First-principles data

We ran hybrid DFT (HSE06) on terbium dialuminide (TbAl2) (space group Fd-3m) (remark: doubtful: the cells may be in different spin or electronic states, so their differences needn't come from the stated change) and found that its electronic density of states near the Fermi level (within about 0.4 eV) is 1.196 states/eV per atom, its near-EF spin polarization is -72.99 % and its maximum atom-resolved spin moment is 6.559 μB.
When Co2NiCu (space group I-4m2) is calculated with EAM (force field), the lowest Γ-point phonon frequency excluding acoustic modes (imaginary reported as negative) is 195.5 cm⁻¹.
We ran DFT (PBEsol) on germanium on the cobalt site (Ge_Co) in Heusler MnCo2Sn (dopant: Ge, 12.5%) and found that its electronic density of states near the Fermi level (within about 0.4 eV) is 0.492 states/eV per atom, its near-EF spin polarization is 2.32 %, its total spin moment per cell is 20.39 μB and its maximum atom-resolved spin moment is 3.260 μB.
We ran hybrid DFT (HSE06) on the (010) surface of La6CuSe5 (space group C2/m) (6.4 Å film) and found that its electron work function is 2.71 eV.
We ran sX-LDA on the (110) facet of In2AsBi (space group I-42d) (9.2 Å thin film) and found that its calculated energy band gap is 0.73 eV.
When a slab cut parallel to the (010) plane of Ca2PtP (~9 Å thick, indexed on the ordered crystal's axes) is calculated with DFT-LDA, the electron work function is 3.13 eV.
When the (010) facet of Ga3NPSb (space group Cm) (5.6 Å thin film) is calculated with DFT (PBEsol), the surface energy per unit area is 0.66 J/m2.
We ran DFT-LDA on selenium on the fluorine site (Se_F) (site 5 of 6) in AuAs2F12 (space group P-1) (1 of 24 replaced) and found that its electronic density of states near the Fermi level (within about 0.4 eV) is 0.153 states/eV per atom.
We ran mBEEF on a neutral tin-on-zinc antisite (Sn_Zn) in zinc metastannate (ZnSnO3) (space group Pnc2) (40-atom cell, chemical potentials of the pure elements) (remark: doubtful: it includes the strain energy of another functional's geometry) and found that its formation energy is 2.24 eV.
When the (10-11) facet of Ce2N2Se (space group P-3m1) (9.1 Å thin film) is calculated with DFT (r2SCAN), the calculated smallest valence-to-conduction band gap at the same k-point is 1.072 eV.
We ran DFT (r2SCAN) on chromium on the hafnium site (Cr_Hf) in rocksalt hafnium carbide (1 of 16 replaced) and found that its electronic density of states near the Fermi level (within about 0.4 eV) is 0.191 states/eV per atom, its near-EF spin polarization is 34.67 % and its maximum atom-resolved spin moment is 2.420 μB.
When the (101) facet of Rb2NiBr4Cl2 (space group I4/mmm) (11.6 Å thin film) is calculated with r2SCAN+rVV10, the VBM depth below vacuum is 6.10 eV.
When Mo5Ge3C (space group P63/mcm) is calculated with HISS, the electronic density of states near the Fermi level (within about 0.4 eV) is 0.456 states/eV per atom.
When the (110) facet of TaNbWMo (space group P4mm) (4.5 Å thin film) is calculated with hybrid DFT (HSE06), the calculated energy band gap is 0.00 eV.
When Ta5CdSe12 (space group Cm) (middle pair) is calculated with r2SCAN+D3(BJ) (remark: doubtful: it includes the strain energy of another functional's geometry), the pair binding energy (negative = bound) is -0.271 eV.
When a neutral P vacancy in a sheet of ZnPS3 (30-atom cell) is calculated with r2SCAN+D3(BJ)-ATM (remark: doubtful), the E_vac − E_CBM is 4.72 eV.
We ran PET-OMat-S (machine-learned potential) on the (001) facet of TaVSi (space group Pnma) (15.7 Å thin film) and found that its surface energy per unit area is 2.75 J/m2.
We ran DFT (PBEsol) on Fe6Co (space group R-3m) and found that its a-axis lattice constant is 3.956 Å and its lattice constant c is 16.97 Å.
When a sheet of PdSnSe4 (space group P2/m) (3 layers) is calculated with rVV10, the electron work function is 5.38 eV.
When the (110) facet of Au2Al (space group Fm-3m) (4.2 Å thin film) is calculated with EAM (force field), the surface energy per unit area is 0.67 J/m2.
We ran DFT (r2SCAN) on copper on the cadmium site (Cu_Cd) (site 1 of 2) in MgCd2Zn3O6 (space group Pm) (1 of 4 replaced) and found that its a-axis lattice constant is 5.603 Å, its unit cell dimension b is 3.327 Å, its lattice constant c is 8.191 Å, its doped-site bond distance d_avg, averaged over the 4 nearest neighbours is 1.968 Å and its ΔV_atom/V_atom is -3.541 %.
When NiSiP2 (space group P3m1) is calculated with DFT (r2SCAN), the electronic density of states near the Fermi level (within about 0.4 eV) is 0.357 states/eV per atom.
When a neutral copper-on-palladium antisite (Cu_Pd) (site 3 of 5) in TaPd14Cu (space group P4/mmm) (supercell of 32 atoms) is calculated with DFT (r2SCAN), the average outward breathing displacement of the defect's nearest neighbours is -0.024 Å and the largest displacement of a host atom is 0.040 Å.
We ran r2SCAN+SOC on zinc on the aluminum site (Zn_Al) in Hf2PtAl2 (space group P4/mbm) (1 of 16 replaced) and found that its electronic density of states near the Fermi level (within about 0.4 eV) is 0.376 states/eV per atom.